DFT results

Sn$_3$Te$_4$ (space group P2$_1$/c) | rVV10 | formation energy from the elements -0.2 eV/atom
Pd$_5$PtC$_2$ (space group C2) | DFT (r2SCAN) | formation energy from the elements 0.1 eV/atom
YS$_2$ (space group P4$_2$/mnm) | DFT (PBEsol) | formation energy from the elements -1.3 eV/atom
Hg$_4$PbSe$_4$Te (space group Imm2) | PET-OMat-S+D3(BJ) (machine-learned potential) | formation energy from the elements -0.1 eV/atom